With r2SCAN meta-GGA, we obtain for CsCl-type LiAg an rms vibrational amplitude of lithium along a single axis at T = 298 K of 0.174 Å and an rms vibrational amplitude of silver along a single axis at T = 298 K of 0.170 Å.